Simulation summary

| compound | symmetry | case | functional | remark | result |
|---|---|---|---|---|---|
| Sc:ZrO₂ in the antipolar Pbca phase, 12.5 cation% Sc, with compensating V_O on 3.12% of O sites | - | polar-phase (001) in-plane lattice, ε_∥ = 0%, this phase in its lowest-energy epitaxial orientation, single quasirandom Zr₂₈Sc₄O₆₂ supercell | HSE06 on r2SCAN+rVV10 geometries | not checked against measurements | HOMO offset relative to the polar Pca2_1 film, with levels aligned at the anions -0.10 eV; conduction-band offset relative to the polar Pca21 film (anion-aligned) -0.06 eV |
| gaseous SnHEt2 | - | name: diethylhydridotin | binary-encounter-Bethe (BEB) theory on G0W0 levels//ωB97X-D3(BJ) | not checked against measurements | electron energy at the ionization cross section maximum 64 eV |
| amorphous Ga-Zn-O with Ga:Zn = 5:1 | - | O atom (bonded to 3 Ga; 2.52 Å from the defect) at an O vacancy holding two H (charge 0; as two H on metals; the missing O was bonded to 3 Ga; nearest metals Ga at 1.7 Å, Ga at 1.9 Å, Ga at 2.3 Å, Ga at 3.3 Å and Ga at 3.4 Å) | r2SCAN | not checked against measurements; a learned potential made the glass; with the core hole its sign may differ | initial-state contribution to the O 1s binding energy shift from the average over O atoms in the defect-free film -0.18 eV; initial-state chemical shift of the O 1s XPS binding energy from the same atom's defect-free value -0.16 eV |
| hydroxylated w-ZnO(101̄0), 3.0 OH_t + 3.0 OH_b + 3.0 H₂O per nm² | - | surface O atom (bonded to 3 Zn, and to Mg of the adsorbate; 1.4 Å below the adsorbate-free surface's top heavy atom) beside the adsorbed product of the step O-H* + MgCp2 → O-Mg(C5H5)* + CpH, at a coverage of 0.75/nm² | HSE06 ΔSCF on r2SCAN+rVV10 geometries | its lab check passed, but had no case like this; the product may have lower forms | BE(O 1s) relative to E_vac of the surface prior to adsorption (single-line experimental calibration) 535.07 eV; O 1s BE shift from the substrate signal 0.12 eV |
| alpha-aluminum oxide | R3̄c | complex formed by a substitutional carbon impurity at the oxygen site and a substitutional zinc impurity at the aluminum site (C_O–Zn_Al), charge -1, spin 1, about C1 symmetry, nucleus: Zn with 4 O at 1.95 to 2.16 Å and 1 C at 2.14 Å, part of the defect, 2.14 Å from the atom with the most spin | DD-PBE0 on HSE06 geometries | the isotropic part lacks core polarization | a_iso(⁶⁷Zn) 29.3 MHz; axial hyperfine parameter b(⁶⁷Zn) (where A∥ = a + 2b) 4.91 MHz |
| amorphous Ga-Zn oxide (Ga:Zn = 2:1) | - | O atom (bonded to 2 Ga and 1 Zn; 2.82 Å from the defect) at an O vacancy (charge +2; the missing O was bonded to 2 Ga and 1 Zn; nearest metals Zn at 1.7 Å, Ga at 2.2 Å, Ga at 2.6 Å, Ga at 3.1 Å and Zn at 3.1 Å) | r2SCAN | not checked against measurements; a learned potential made the glass; includes a lasting rearrangement of the glass; without the cell's charged background, about 0.2 eV higher per unit of positive charge; with the core hole its sign may differ | initial-state contribution to the O 1s binding energy shift from the average over O atoms in the defect-free film 0.16 eV; initial-state chemical shift of the O 1s XPS binding energy from the same atom's defect-free value -0.34 eV |
| a-SiO₂ (1.4 free OH nm⁻²) | - | etch step (*O)2SiF2 + HF(g) → (*O)SiF3 + *OH (HF breaking the Si-O back bond, with a neighbouring group of the surface as the proton's relay; once the site has reacted with 1 HF), Si site with initial bond lengths Si-F 1.58, 1.58 Å and Si-O 1.59, 1.60 Å, breaking the 1.60 Å bond, 1.45 nm² cell | transition-state theory on HSE06-D3(BJ)//r2SCAN+rVV10 | r2SCAN+rVV10 missed its lab check on barriers; in some methods the barrier is that of a needless saddle; one patch of a glass that a learned potential made; one site of one small amorphous model; other bonds change too; the surface is metastable, as it has a lower form | log₁₀ of the surface reaction rate constant k (s⁻¹) from the adsorbed state at 25 °C -10.2; log₁₀ of the surface reaction rate constant k (s⁻¹) from the adsorbed state at 600 °C 5.0 |
| hydroxylated bixbyite In2O3(111), with 3.4 bridging OH per nm² | - | reaction O-H* + InCp → O-In* + CpH (first ligand exchange), 1.78 nm² cell | r2SCAN+rVV10 | not checked against measurements; a bond of the adsorbed molecule has already changed | adsorption energy before reaction, E(adsorbed) − E(separated) -1.47 eV |
| monoclinic hafnia | - | complex formed by a substitutional sulfur impurity at the oxygen site and a hydrogen interstitial defect (S_O–Hᵢ), O site, CN = 3 (Hf), d_avg = 2.08 Å, M = 0 μB (q = +1), 1 μB (q = 0) | r2SCAN | one charge is never the lowest (negative U); from an extrapolated curve; such values missed their lab check | E_rel (q = 0, from the q = +1 geometry) 0.61 eV; Huang–Rhys factor on the q = 0 potential energy surface, starting from the q = +1 structure 19 |
| bare diamond(100) with an (2×1) reconstruction of symmetric dimers | - | O atom (bonded to H and C; donating an H bond to O) of intact adsorbed acetylacetone (enol), at a coverage of 0.99/nm² | r2SCAN ΔSCF on r2SCAN+rVV10 geometries | at best metastable, as a reacted form is lower | BE(O 1s) relative to E_vac of the surface prior to adsorption (single-line experimental calibration) 537.41 eV |
| clean Pt(111) surface | - | C atom (in C6H18N3Si; bonded to 3 H and N; C-N 1.48 Å; one of 5 alike) of reacted SiH(NMe2)3 (split into C6H18N3Si (on Pt) and H (on Pt)), at a coverage of 0.94/nm² | r2SCAN ΔSCF on r2SCAN+rVV10 geometries | not checked against measurements; other products may be lower | E_B(C 1s) + Φ(adsorbate-free surface) − E_B(C 1s, C bonded to 3 H and N in gas-phase SiH(NMe2)3) 0.04 eV; initial-state part of the C 1s shift (relative to C bonded to 3 H and N in gaseous SiH(NMe2)3, after adding the adsorbate-free surface's work function) 2.26 eV; final-state (screening) part of the C 1s shift (relative to C bonded to 3 H and N in gaseous SiH(NMe2)3, after adding the adsorbate-free surface's work function) -2.22 eV |
| wurtzite aluminum nitride | P6₃mc | substitutional molybdenum impurity at the aluminum site (Mo_Al), charge 0, spin 1/2, about Cs symmetry, nucleus: N with 3 Al at 1.87 to 1.89 Å and 1 Mo at 1.98 Å, 1.98 Å from the atom with the most spin, mean of 2 alike | PBEsol on HSE06 geometries | the ground state is unsure; the sign means little, as η is near 1 | ¹⁴N quadrupole coupling constant e²qQ/h -0.46 MHz |
| wurtzite gallium(III) nitride | - | complex formed by a substitutional phosphorus impurity at the nitrogen site and a fluorine interstitial defect (P_N–Fᵢ), Cs geometry, charge q = +1 | r2SCAN | - | length of the defect's F-P bond 1.670 Å; total spin moment m_spin 0 Bohr magnetons |
| H transfer to the surface (SiHCl₃* → SiCl₃* + H*) on the Si-terminated Mo₃Si(110) slab with a preadsorbed C layer of 8.9 atoms nm⁻² | - | surface cell area 1.35 nm² | rev-vdW-DF2 | not checked against measurements; the surface itself rearranges; an adsorbed state may be short-lived; may include a further rebuilding of the surface | ΔE_r (each adsorbed species calculated separately) -1.11 eV |
| substitutional Mo at the W site in a freestanding 2H-WSe₂ monolayer under a tensile biaxial strain of 2% | - | - | rev-vdW-DF2 | - | stable charge state at midgap Fermi level 0.00 e |
| thermal-mode ALD of Mo₅Si₃, step 1 Mo(CO)₆, step 2 Si₂Cl₆, step 3 H₂, on the Si-terminated Mo₅Si₃(110) growth surface | - | doses: 10 Pa for 2 s then 100 Pa for 10 s then 100 Pa for 10 s, with 5 s purges | a mean-field microkinetic model on r2SCAN+rVV10//rev-vdW-DF2 (worse than guessing on published processes) | this model missed its lab check; growth from the precursor alone may be false; the model has no sink for the precursor's carbon, so any that stays limits growth; unlimited, CVD-like growth from an endless supply of gas, off the film's composition | net Mo loading per cycle at T = 400 °C 0.21 atoms/nm²; net Si loading per cycle at T = 400 °C 0.00 atoms/nm² |